Calculated properties

Calculations on La2Ni3AgSb4 [P-4m2, tetragonal] with r2SCAN meta-GGA yield an electrons per atom (filled shells, Ag 4d) of 9.8, a band centre from the Fermi level (filled shells, Ag 4d) of -5.76 eV, an electrons per atom (filled shells, Sb 5s) of 1.6, a band centre from the Fermi level (filled shells, Sb 5s) of -10.07 eV, an electrons per atom (filled shells, Sb 5p) of 3.6 and a band centre from the Fermi level (filled shells, Sb 5p) of -3.70 eV.
With r2SCAN meta-GGA, we obtain for LaY2Ni9 [R-3m, rhombohedral] an electrons per atom (filled shells, La 5d) of 2.6, a band centre from the Fermi level (filled shells, La 5d) of -2.89 eV, an electrons per atom (filled shells, La 4f) of 0.3, a band centre from the Fermi level (filled shells, La 4f) of -1.91 eV, an electrons per atom (filled shells, Y 4d) of 2.3 and a band centre from the Fermi level (filled shells, Y 4d) of -2.62 eV.
Calculations on KNa2Ni2O4 [P21/c, monoclinic] with r²SCAN+U yield an electrons per atom (filled shells, K 3p) of 5.9, a band centre from the valence band top (filled shells, K 3p) of -13.38 eV, an electrons per atom (filled shells, Ni 3d) of 8.3, a band centre from the valence band top (filled shells, Ni 3d) of -2.59 eV, an electrons per atom (filled shells, O 2p) of 5.1 and a band centre from the valence band top (filled shells, O 2p) of -3.02 eV.
With r2SCAN meta-GGA, we obtain for Eu2Cu6P5 [I4/mmm, tetragonal] an electrons per atom (filled shells, Eu 5d) of 2.0, an electrons per atom (filled shells, Eu 4f) of 6.8, a band centre from the Fermi level (filled shells, Eu 4f) of -0.49 eV, an electrons per atom (filled shells, Cu 3d) of 9.7, a band centre from the Fermi level (filled shells, Cu 3d) of -3.66 eV and an electrons per atom (filled shells, P 3p) of 3.9.
With r²SCAN+rVV10, we obtain for K6MgS4 [P63mc, hexagonal] an electrons per atom (filled shells, K 3p) of 6.0, a band centre from the valence band top (filled shells, K 3p) of -13.03 eV, an electrons per atom (filled shells, S 3p) of 5.4 and a band centre from the valence band top (filled shells, S 3p) of -0.57 eV.
With r2SCAN meta-GGA, we obtain for ScMg2Cu9 [R-3m] an electrons per atom (filled shells, Sc 3d) of 1.9, a band centre from the Fermi level (filled shells, Sc 3d) of -2.26 eV, an electrons per atom (filled shells, Cu 3d) of 9.8 and a band centre from the Fermi level (filled shells, Cu 3d) of -3.24 eV.
With r²SCAN+rVV10, we obtain for C9H7I2Mo [P-1, triclinic] an electrons per atom (filled shells, Mo 4d) of 5.1, a band centre from the valence band top (filled shells, Mo 4d) of -2.34 eV, an electrons per atom (filled shells, C 2p) of 3.0, an electrons per atom (filled shells, H 1s) of 0.7, a band centre from the valence band top (filled shells, H 1s) of -7.25 eV and an electrons per atom (filled shells, I 5p) of 5.2.
With r2SCAN meta-GGA, we obtain for TiMnNi2Pt2Al2 [P-4m2, tetragonal] an electrons per atom (filled shells, Ti 3d) of 2.9, a band centre from the Fermi level (filled shells, Ti 3d) of -2.84 eV, an electrons per atom (filled shells, Mn 3d) of 5.5, a band centre from the Fermi level (filled shells, Mn 3d) of -3.21 eV, an electrons per atom (filled shells, Ni 3d) of 8.9 and a band centre from the Fermi level (filled shells, Ni 3d) of -2.16 eV.
Calculations on Ba2Ag4Ga3Al [P-4m2, tetragonal] with r2SCAN meta-GGA yield an electrons per atom (filled shells, Ba 5p) of 6.0, a band centre from the Fermi level (filled shells, Ba 5p) of -13.54 eV, an electrons per atom (filled shells, Ag 4d) of 9.8, a band centre from the Fermi level (filled shells, Ag 4d) of -5.15 eV, an electrons per atom (filled shells, Ga 4s) of 1.5 and a band centre from the Fermi level (filled shells, Ga 4s) of -6.04 eV.
Calculations on Sc6Pd5Bi [Immm, orthorhombic] with r2SCAN meta-GGA yield an electrons per atom (filled shells, Sc 3d) of 1.8, a band centre from the Fermi level (filled shells, Sc 3d) of -2.33 eV, an electrons per atom (filled shells, Pd 4d) of 9.3, a band centre from the Fermi level (filled shells, Pd 4d) of -3.53 eV, an electrons per atom (filled shells, Bi 6s) of 1.7 and a band centre from the Fermi level (filled shells, Bi 6s) of -11.95 eV.
Calculations on KLaIn2Br6 [R3, rhombohedral] with r²SCAN+rVV10 yield an electrons per atom (filled shells, K 3p) of 6.0, a band centre from the valence band top (filled shells, K 3p) of -12.78 eV, an electrons per atom (filled shells, La 5d) of 1.6, an electrons per atom (filled shells, La 4f) of 0.2, a band centre from the valence band top (filled shells, La 4f) of -1.71 eV and an electrons per atom (filled shells, In 5s) of 1.9.
With r²SCAN+U, we obtain for Cu7Mn11O24 [P1, triclinic] an electrons per atom (filled shells, Cu 3d) of 9.6, a band centre from the Fermi level (filled shells, Cu 3d) of -2.23 eV, an electrons per atom (filled shells, Mn 3d) of 4.9, a band centre from the Fermi level (filled shells, Mn 3d) of -4.92 eV, an electrons per atom (filled shells, O 2p) of 5.0 and a band centre from the Fermi level (filled shells, O 2p) of -4.81 eV.
Calculations on Cd3O2Cl2 [P21/c, monoclinic] with r2SCAN meta-GGA yield an electrons per atom (filled shells, Cd 4d) of 9.9, a band centre from the valence band top (filled shells, Cd 4d) of -6.58 eV, an electrons per atom (filled shells, O 2p) of 5.3, a band centre from the valence band top (filled shells, O 2p) of -1.71 eV, an electrons per atom (filled shells, Cl 3p) of 5.7 and a band centre from the valence band top (filled shells, Cl 3p) of -2.30 eV.
With r2SCAN meta-GGA, we obtain for Ti5MnRh6 [P2/m, monoclinic] an electrons per atom (filled shells, Ti 3d) of 2.7, a band centre from the Fermi level (filled shells, Ti 3d) of -2.78 eV, an electrons per atom (filled shells, Mn 3d) of 5.4, a band centre from the Fermi level (filled shells, Mn 3d) of -3.31 eV, an electrons per atom (filled shells, Rh 4d) of 8.3 and a band centre from the Fermi level (filled shells, Rh 4d) of -3.44 eV.
Calculations on La8RuRh2 [C2/m, monoclinic] with r2SCAN meta-GGA yield an electrons per atom (filled shells, La 5d) of 2.1, a band centre from the Fermi level (filled shells, La 5d) of -1.54 eV, an electrons per atom (filled shells, La 4f) of 0.2, a band centre from the Fermi level (filled shells, La 4f) of -1.78 eV, an electrons per atom (filled shells, Ru 4d) of 7.4 and a band centre from the Fermi level (filled shells, Ru 4d) of -2.32 eV.
With r²SCAN+rVV10, we obtain for ammonium hexachloropalladate(IV) [Fm-3m, cubic] an electrons per atom (filled shells, N 2p) of 4.2, a band centre from the valence band top (filled shells, N 2p) of -7.41 eV, an electrons per atom (filled shells, H 1s) of 0.4, a band centre from the valence band top (filled shells, H 1s) of -7.41 eV, an electrons per atom (filled shells, Pd 4d) of 8.2 and a band centre from the valence band top (filled shells, Pd 4d) of -3.44 eV.